aqueous-phase [Ir(C$_2$H$_3$N$_3$)(H$_2$O)$_5$]3+, octahedral, singlet, ligand bound by 1 ring N, protonated at ring N; ligand, in any protonation state: 1,2,4-triazole by B3LYP-D4/C-PCM with no outer waters => length of the O–H bond to the most positive H atom 0.976 Å, zero-point energy 509.1 kJ mol⁻¹, CN of Ir 6
[WO$_2$(C$_4$H$_3$O$_5$)(OH)]²⁻(aq), distorted octahedral, singlet, ligand bound by 1 alcohol O and 2 carboxyl O; ligand, in any protonation state: L-malate by B3LYP-D4/C-PCM with no outer waters => length of the O–H bond to the most positive H atom 0.970 Å, zero-point energy 250.4 kJ mol⁻¹, CN of W 6
[WOF$_5$(OH)]³⁻(aq), pentagonal bipyramidal, doublet by B3LYP-D4/C-PCM with no outer waters => length of the O–H bond to the most positive H atom 0.970 Å, zero-point energy 65.7 kJ mol⁻¹, CN of W 7
[Co(C$_2$H$_6$NO)(H$_2$O)$_4$]2+ cation in aqueous media, octahedral, singlet, ligand bound by 1 alcohol O and 1 amine N; ligand, in any protonation state: ethanolamine by B3LYP-D4/C-PCM with no outer waters => length of the O–H bond to the most positive H atom 0.974 Å, zero-point energy 511.3 kJ mol⁻¹, CN of Co 6